Formula & System & Method & Remark & ⁷¹Ga quadrupolar coupling constant C_Q [MHz] & Asymmetry η$_{Q}$ of the quadrupole coupling tensor \\
\hline
InGaZnO$_{4}$ (amorphous, low density, 5.24 g/cm³) & Ga atom (with a share of the trapped electrons; neighbours O at 1.87, 1.87 and 1.93 Å; nearest metal Zn at 2.32 Å; 3.42 Å from the defect) at an O vacancy holding one H (charge -1; as H on metal; the missing O was bonded to 1 In and 2 Zn; nearest metals Zn at 1.9 Å, In at 2.4 Å, Zn at 2.8 Å, Ga at 3.2 Å and Ga at 3.4 Å) & LAK on r2SCAN geometries & such values missed their lab check; a learned potential made the glass; metals trap two of the electrons, and in HSE06 such forms are almost never as stable as charge +1 & -23.2 & 0.79 \\